Simulation summary

crystal; space group; functional; remark; E_form [eV atom⁻¹]
monoclinic CaBiF₅; C2/c; DFT (LDA); doubtful: it includes the strain energy of another functional's geometry; -3.2
ZrAgGa2; P4/mmm; r2SCAN+SOC; -; -0.4
tetragonal CaMgSbH; P4/nmm; LDA+SOC; -; -0.7
TiGe3C4; P3m1; PET-OMAD-S (machine-learned potential); -; 0.3
tetragonal Zr₅Zn; P4/mmm; r2SCAN+SOC; -; -0.1
orthorhombic La₂Al₃Si; Pmm2; OFR2; -; -0.6
SrCo2Sn2; I4/mmm; DFT (LDA); doubtful: it includes the strain energy of another functional's geometry; -0.3
LaYS2; R-3m; SevenNet-l3i5 (machine-learned potential); -; -2.1
CaZnOS; P63mc; DFT-PBEsol; -; -1.9
monoclinic CaMg₇SeSTe₆; Pm; DFT-PBEsol; -; -1.0
YBO2Se; Cmc21; AM05; -; -2.6
orthorhombic Cd₂Hg₂SSeTe₂; Amm2; mBEEF; -; -0.4